Computed values

AlNbO4 [No. 13]
functional: PBEsol
compression modulus: 209 GPa

MnZn6CoN2 [No. 139]
functional: PBEsol
remark: doubtful
compression modulus: 114 GPa

ordered NaIn0.5Ga0.5S2 [No. 121]
functional: PBEsol
compression modulus: 42 GPa

LaZnGa [No. 129]
functional: HISS
compression modulus: 54 GPa

face-centered cubic La
functional: PBEsol
compression modulus: 27 GPa
experiment: bulk modulus 23.1 GPa (fcc)

Li2MgZnN2 [R3m]
functional: BEEF-vdW
compression modulus: 103 GPa

KNa2ZnH5 [No. 71]
functional: PBEsol
compression modulus: 30 GPa

Rb2CaBr2I2 [No. 139]
functional: rev-vdW-DF2
compression modulus: 16 GPa

ZrW2MoSi8 [Pmmm]
functional: PBEsol
compression modulus: 199 GPa

HfCu3SeS3 [No. 160]
functional: PET-MAD-S 1.6 (machine-learned potential)
compression modulus: 33 GPa

AuAlTe2 [No. 166]
functional: PET-OMat-S+D3(BJ) (machine-learned potential)
compression modulus: 49 GPa

Ru7Rh2 [No. 162]
functional: HSE06
compression modulus: 341 GPa